crystal	space group	system	theory	result
β-Ga2O3	C2/m	Hf on Ga's site next to Zn on Ga's site, charge +1, spin 1/2, on the Ga site with 4 O at a mean 1.84 Å and the Ga site with 6 O at a mean 2.00 Å, about C1 symmetry, nucleus: Ga with 4 O at 1.83 to 1.88 Å, 3.26 Å from the atom with the most spin	HSE06	quadrupole coupling eQVzz/h of ⁶⁹Ga 20.6 MHz; field-gradient asymmetry η 0.78; net spin on the atom (in its Voronoi cell) -0.003 electrons; net s spin on the atom (in its PAW sphere) -0.002 electrons; net p spin on the atom (in its PAW sphere) -0.003 electrons; net d spin on the atom (in its PAW sphere) 0.001 electrons
GaN	-	Ca–Mg complex (Ca_Ga–Mg_Ga), charge 0, spin 1, about C1 symmetry, nucleus: Ga with 4 N at 1.93 to 1.95 Å, 5.38 Å from the atom with the most spin	DD-PBE0 on HSE06 geometries	quadrupole coupling eQVzz/h of ⁶⁹Ga 19.9 MHz; net spin on the atom (in its Voronoi cell) -0.007 electrons